Calculated properties

At the HISS + transition-state theory with a kT/h prefactor level, a dangling bond of C3≡Si• type near the SiO$_{2}$/4H-SiC(11$\bar{2}$0) interface (0.8 Å into the 4H-SiC from interface 1, total charge +1, reaction: Si-H + H on an anion → bare Si + H2) (remark: one path at one site in one model; the H2 is bound to the site; the same calculation in HSE06 missed its lab check) shows a lg(k$_{f}$/s⁻¹), ZPE-corrected, at 125 °C of 1.9 and a lg(k$_{f}$/s⁻¹), ZPE-corrected, at 400 °C of 6.6.
According to HSE06 + transition-state theory with a kT/h prefactor, a Ge dangling bond (backed by three Ge) near the interface of GeO2 on Ge(001) (1.5 Å into the Ge from interface 2, total charge -1, reaction: Ge-H + H in a bond of the channel → bare Ge + H2) (remark: one path at one site in one model; the bonds that change differ from those named; may include a change elsewhere in the stack; not checked against measurements) has a lg(k$_{f}$/s⁻¹), ZPE-corrected, at 125 °C of -2.7 and a lg(k$_{f}$/s⁻¹), ZPE-corrected, at 400 °C of 3.9.
At the LC-ωPBE + transition-state theory with a kT/h prefactor level, near-interface V_O, SiO$_{2}$ on the polar faces of GaN (1.1 Å into the amorphous SiO2 from interface 2, the N face, (000-1), of GaN against SiO2, total charge 0, reaction: Si-Si + a free H atom → Si• + H-Si, or a bridge of H) (remark: one path at one site in one model; not checked against measurements) shows a lg(k$_{f}$/s⁻¹), ZPE-corrected, at 125 °C of -1.4, a lg(k$_{f}$/s⁻¹), ZPE-corrected, at 400 °C of 4.7, a base-10 logarithm of the reverse rate constant (s⁻¹) including zero-point energy at 125 °C of -11.4 and a base-10 logarithm of the reverse rate constant (s⁻¹) including zero-point energy at 400 °C of -1.2.
According to HSE06+D3(BJ) + transition-state theory with a kT/h prefactor, an O vacancy near the interface of amorphous Al$_{2}$O$_{3}$ on monolayer MoS$_{2}$ (1.5 Å into the amorphous Al2O3 from interface 1, total charge +2, reaction: H in the O vacancy + H on a nearby anion → the vacancy + H2) (remark: one path at one site in one model; may include a change elsewhere in the stack; not checked against measurements) has a lg(k$_{f}$/s⁻¹), ZPE-corrected, at 125 °C of -4.9 and a lg(k$_{f}$/s⁻¹), ZPE-corrected, at 400 °C of 2.6.
According to HISS + transition-state theory with a kT/h prefactor, an interface-adjacent O vacancy for o-Hf$_{0.5}$Zr$_{0.5}$O$_{2}$(100) on a-Al$_{2}$O$_{3}$ (0.0 Å into the amorphous Al2O3 from interface 1, total charge +2, reaction: H in the O vacancy + H on a nearby anion → the vacancy + H2) (remark: one path at one site in one model; not checked against measurements) has a lg(k$_{f}$/s⁻¹), ZPE-corrected, at 125 °C of -1.2 and a lg(k$_{f}$/s⁻¹), ZPE-corrected, at 400 °C of 4.8.
At the RPBE + transition-state theory with a kT/h prefactor level, an intact Si-N bond near the interface of nitrided SiO$_{2}$ on Si(001) (1.5 Å into the amorphous SiO2 from interface 1, total charge 0, reaction: Si-N + HCl → Si-Cl + H-N) (remark: one path at one site in one model; may include a change elsewhere in the stack; not checked against measurements) shows a lg(k$_{f}$/s⁻¹), ZPE-corrected, at 125 °C of -21.2, a lg(k$_{f}$/s⁻¹), ZPE-corrected, at 400 °C of -7.0, a base-10 logarithm of the reverse rate constant (s⁻¹) including zero-point energy at 125 °C of -11.5 and a base-10 logarithm of the reverse rate constant (s⁻¹) including zero-point energy at 400 °C of -1.3.
According to r2SCAN+rVV10 + transition-state theory with a kT/h prefactor, an O vacancy near the interface of amorphous Al$_{2}$O$_{3}$ on monolayer WSe$_{2}$ (2.1 Å into the amorphous Al2O3 from interface 1, total charge +1, reaction: H in the O vacancy → the vacancy + H on a nearby anion) (remark: one path at one site in one model; may include a change elsewhere in the stack; an end point may not be fully relaxed; the path dips below its start; the reactants have a lower arrangement; not checked against measurements) has a lg(k$_{f}$/s⁻¹), ZPE-corrected, at 125 °C of -16.9 and a lg(k$_{f}$/s⁻¹), ZPE-corrected, at 400 °C of -4.5.
At the HSE06 + transition-state theory with a kT/h prefactor level, a Si dangling bond backed by two Si and one Ge near the interface of the HfO$_{2}$/SiO$_{2}$ stack on Si$_{0.75}$Ge$_{0.25}$(001) strained to Si (0.4 Å into the Si0.75Ge0.25 from interface 1, the upper (001) face of Si0.75Ge0.25 against SiO2, total charge 0, reaction: Si• + HCl → Si-Cl + H) (remark: one path at one site in one model; the released atom ends up bonded, not free; an end point may not be fully relaxed; not checked against measurements) shows a lg(k$_{f}$/s⁻¹), ZPE-corrected, at 125 °C of -2.0 and a lg(k$_{f}$/s⁻¹), ZPE-corrected, at 400 °C of 4.3.
According to HISS + transition-state theory with a kT/h prefactor, an O vacancy near the interface of orthorhombic Hf0.5Zr0.5O2(100) on amorphous SiO2 (1.8 Å into the amorphous SiO2 from interface 1, total charge 0, reaction: Si-Si + HF → Si-F + H-Si) (remark: one path at one site in one model; an end point may not be fully relaxed; may include a change elsewhere in the stack; not checked against measurements) has a lg(k$_{f}$/s⁻¹), ZPE-corrected, at 125 °C of -8.4 and a lg(k$_{f}$/s⁻¹), ZPE-corrected, at 400 °C of 0.5.
At the HISS + transition-state theory with a kT/h prefactor level, a regular O atom near the interface of amorphous Al2O3 on amorphous In3GaZn2O8 (2.0 Å into the amorphous Al2O3 from interface 1, total charge +1, reaction: O-H → H on another O, sought towards the channel's middle) (remark: one path at one site in one model; not checked against measurements) shows a lg(k$_{f}$/s⁻¹), ZPE-corrected, at 125 °C of -1.3, a lg(k$_{f}$/s⁻¹), ZPE-corrected, at 400 °C of 4.7, a base-10 logarithm of the reverse rate constant (s⁻¹) including zero-point energy at 125 °C of -6.2 and a base-10 logarithm of the reverse rate constant (s⁻¹) including zero-point energy at 400 °C of 1.9.
According to HISS + transition-state theory with a kT/h prefactor, an O vacancy near the interface of SiO$_{2}$ on Si$_{0.5}$Ge$_{0.5}$(001) at the in-plane lattice constant of Si (0.9 Å into the Si0.5Ge0.5 from interface 1, total charge 0, reaction: Si-Si + HCl → Si-Cl + H-Si) (remark: one path at one site in one model; not checked against measurements) has a lg(k$_{f}$/s⁻¹), ZPE-corrected, at 125 °C of 4.9, a lg(k$_{f}$/s⁻¹), ZPE-corrected, at 400 °C of 8.4, a base-10 logarithm of the reverse rate constant (s⁻¹) including zero-point energy at 125 °C of -12.8 and a base-10 logarithm of the reverse rate constant (s⁻¹) including zero-point energy at 400 °C of -2.1.
According to HSE06 + transition-state theory with a kT/h prefactor, near-interface V_N, SiO$_{2}$ on the polar faces of Al$_{0.25}$Ga$_{0.75}$N (0.7 Å into the Al0.25Ga0.75N from interface 2, the N face, (000-1), of Al0.25Ga0.75N against SiO2, total charge +1, reaction: among the atoms of the N vacancy + H2, a step that breaks Al-H, Ga-H, Ga-H and Si-H and forms Al-H, Ga-H, Ga-H and Si-H) (remark: one path at one site in one model; a more direct path may be much lower; not checked against measurements) has a lg(k$_{f}$/s⁻¹), ZPE-corrected, at 125 °C of -21.8, a lg(k$_{f}$/s⁻¹), ZPE-corrected, at 400 °C of -7.4, a base-10 logarithm of the reverse rate constant (s⁻¹) including zero-point energy at 125 °C of -21.8 and a base-10 logarithm of the reverse rate constant (s⁻¹) including zero-point energy at 400 °C of -7.4.
At the HSE06+D3(BJ) + transition-state theory with a kT/h prefactor level, an O vacancy near the interface of amorphous SiO2 on monolayer MoS2 (8.0 Å into the amorphous SiO2 from interface 1, total charge +1, reaction: Si-H-Si → Si-Si + H on a nearby anion) (remark: one path at one site in one model; may include a change elsewhere in the stack; not checked against measurements) shows a lg(k$_{f}$/s⁻¹), ZPE-corrected, at 125 °C of -16.8 and a lg(k$_{f}$/s⁻¹), ZPE-corrected, at 400 °C of -4.4.
According to HISS + transition-state theory with a kT/h prefactor, an ordinary Si–O bond near the interface between the SiO$_{2}$ film and the Ge(001) surface (1.8 Å into the amorphous SiO2 from interface 1, total charge 0, reaction: Si-O + H2 → Si-H + H-O) (remark: one path at one site in one model; may include a change elsewhere in the stack; not checked against measurements) has a lg(k$_{f}$/s⁻¹), ZPE-corrected, at 125 °C of -19.9, a lg(k$_{f}$/s⁻¹), ZPE-corrected, at 400 °C of -6.3, a base-10 logarithm of the reverse rate constant (s⁻¹) including zero-point energy at 125 °C of -3.4 and a base-10 logarithm of the reverse rate constant (s⁻¹) including zero-point energy at 400 °C of 3.5.
At the RPBE + transition-state theory with a kT/h prefactor level, intact Si–O bond near the amorphous Al$_{2}$O$_{3}$/amorphous SiO$_{2}$ interface (0.4 Å into the amorphous Al2O3 from interface 1, total charge 0, reaction: Si-O + H2 → Si-H + H-O) (remark: one path at one site in one model; more than one step, with one saddle converged; not checked against measurements) shows a lg(k$_{f}$/s⁻¹), ZPE-corrected, at 125 °C of -22.4, a lg(k$_{f}$/s⁻¹), ZPE-corrected, at 400 °C of -7.7, a base-10 logarithm of the reverse rate constant (s⁻¹) including zero-point energy at 125 °C of -12.2 and a base-10 logarithm of the reverse rate constant (s⁻¹) including zero-point energy at 400 °C of -1.7.
At the r2SCAN + transition-state theory with a kT/h prefactor level, an O vacancy near the interface of Al2O3 on 4H-SiC(0001) (3.4 Å into the amorphous Al2O3 from interface 1, the Si face, (0001), of 4H-SiC against Al2O3, total charge +1, reaction: H in the O vacancy → the vacancy + H on a nearby anion) (remark: one path at one site in one model; may include a change elsewhere in the stack; more than one step, with one saddle converged; not checked against measurements) shows a lg(k$_{f}$/s⁻¹), ZPE-corrected, at 125 °C of -23.4 and a lg(k$_{f}$/s⁻¹), ZPE-corrected, at 400 °C of -8.3.
At the r2SCAN + transition-state theory with a kT/h prefactor level, germanium dangling bond with two Ge neighbors and one O neighbor, near the interface between Ge(001) and HfO$_{2}$ (0.4 Å into the Ge from interface 2, the lower (001) face of Ge against HfO2, total charge -1, reaction: Ge-H + H in a bond of the channel → bare Ge + H2) (remark: one path at one site in one model; the bonds that change differ from those named; may include a change elsewhere in the stack; an end point may not be fully relaxed; the path dips below its start; the reactants have a lower arrangement; not checked against measurements) shows a lg(k$_{f}$/s⁻¹), ZPE-corrected, at 125 °C of 7.0 and a lg(k$_{f}$/s⁻¹), ZPE-corrected, at 400 °C of 9.7.
According to HISS + transition-state theory with a kT/h prefactor, silicon dangling bond with two Si neighbors and one O neighbor, near the interface between Si(001) and HfO$_{2}$ (0.6 Å into the Si from interface 2, the lower (001) face of Si against HfO2, total charge 0, reaction: Si-H + HF → Si-F + H2) (remark: one path at one site in one model; not checked against measurements) has a lg(k$_{f}$/s⁻¹), ZPE-corrected, at 125 °C of -1.7, a lg(k$_{f}$/s⁻¹), ZPE-corrected, at 400 °C of 4.5, a base-10 logarithm of the reverse rate constant (s⁻¹) including zero-point energy at 125 °C of -18.5 and a base-10 logarithm of the reverse rate constant (s⁻¹) including zero-point energy at 400 °C of -5.4.
At the RPBE + transition-state theory with a kT/h prefactor level, an As dangling bond (backed by two Ga and one Al) near the interface of Al2O3 on As-terminated GaAs(001) (1.0 Å into the GaAs from interface 2, the lower As-terminated (001) face of GaAs against Al2O3, total charge 0, reaction: As-H + H′2 → As-H′ + HH′) (remark: one path at one site in one model; not checked against measurements) shows a lg(k$_{f}$/s⁻¹), ZPE-corrected, at 125 °C of -5.4, a lg(k$_{f}$/s⁻¹), ZPE-corrected, at 400 °C of 2.3, a base-10 logarithm of the reverse rate constant (s⁻¹) including zero-point energy at 125 °C of -7.4 and a base-10 logarithm of the reverse rate constant (s⁻¹) including zero-point energy at 400 °C of 1.1.
At the HSE06 + transition-state theory with a kT/h prefactor level, Al$_{2}$SiO$_{5}$/GaN(0001) interface with a nearby nitrogen vacancy (0.8 Å into the GaN from interface 2, the N face, (000-1), of GaN against Al2SiO5, total charge +2, reaction: H in the N vacancy → the vacancy + H on a nearby anion) (remark: one path at one site in one model; may include a change elsewhere in the stack; not checked against measurements) shows a lg(k$_{f}$/s⁻¹), ZPE-corrected, at 125 °C of -13.6, a lg(k$_{f}$/s⁻¹), ZPE-corrected, at 400 °C of -2.5, a base-10 logarithm of the reverse rate constant (s⁻¹) including zero-point energy at 125 °C of 9.2 and a base-10 logarithm of the reverse rate constant (s⁻¹) including zero-point energy at 400 °C of 11.0.
At the r2SCAN + transition-state theory with a kT/h prefactor level, a Ge dangling bond (backed by two Si and one Ge) near the interface of SiO2 on relaxed Si0.25Ge0.75(001) (1.4 Å into the Si0.25Ge0.75 from interface 1, total charge 0, reaction: Ge-H → bare Ge + H in a nearby bond) (remark: one path at one site in one model; more than one step, with one saddle converged; the same calculation in HSE06 missed its lab check) shows a lg(k$_{f}$/s⁻¹), ZPE-corrected, at 125 °C of -13.4, a lg(k$_{f}$/s⁻¹), ZPE-corrected, at 400 °C of -2.4, a base-10 logarithm of the reverse rate constant (s⁻¹) including zero-point energy at 125 °C of 5.7 and a base-10 logarithm of the reverse rate constant (s⁻¹) including zero-point energy at 400 °C of 8.9.
According to HISS + transition-state theory with a kT/h prefactor, an As3≡Ga• dangling bond near the Al$_{2}$O$_{3}$/In$_{0.5}$Ga$_{0.5}$As(110) interface (1.2 Å into the In0.5Ga0.5As from interface 1, the upper (110) face of In0.5Ga0.5As against Al2O3, total charge 0, reaction: Ga-H + H′2 → Ga-H′ + HH′) (remark: one path at one site in one model; not checked against measurements) has a lg(k$_{f}$/s⁻¹), ZPE-corrected, at 125 °C of 2.4, a lg(k$_{f}$/s⁻¹), ZPE-corrected, at 400 °C of 6.9, a base-10 logarithm of the reverse rate constant (s⁻¹) including zero-point energy at 125 °C of -3.3 and a base-10 logarithm of the reverse rate constant (s⁻¹) including zero-point energy at 400 °C of 3.5.
At the r2SCAN + transition-state theory with a kT/h prefactor level, missing N atom near the interface of a Si$_{3}$N$_{4}$ film on Si(001) (0.5 Å into the Si from interface 2, total charge +1, reaction: among the atoms of the N vacancy + H2, a step that breaks Si-Si and H-H and forms Si-H, Si-H and Si-H) (remark: one path at one site in one model; a more direct path may be much lower; not checked against measurements) shows a lg(k$_{f}$/s⁻¹), ZPE-corrected, at 125 °C of 8.7, a lg(k$_{f}$/s⁻¹), ZPE-corrected, at 400 °C of 10.7, a base-10 logarithm of the reverse rate constant (s⁻¹) including zero-point energy at 125 °C of -5.2 and a base-10 logarithm of the reverse rate constant (s⁻¹) including zero-point energy at 400 °C of 2.4.
At the HISS + transition-state theory with a kT/h prefactor level, an O vacancy near the interface of SiO$_{2}$ on Si$_{0.75}$Ge$_{0.25}$(001) at the in-plane lattice constant of Si (2.0 Å into the amorphous SiO2 from interface 1, total charge 0, reaction: Si-Si + HCl → Si-Cl + H-Si) (remark: one path at one site in one model; may include a change elsewhere in the stack; not checked against measurements) shows a lg(k$_{f}$/s⁻¹), ZPE-corrected, at 125 °C of -0.4, a lg(k$_{f}$/s⁻¹), ZPE-corrected, at 400 °C of 5.2, a base-10 logarithm of the reverse rate constant (s⁻¹) including zero-point energy at 125 °C of -20.7 and a base-10 logarithm of the reverse rate constant (s⁻¹) including zero-point energy at 400 °C of -6.7.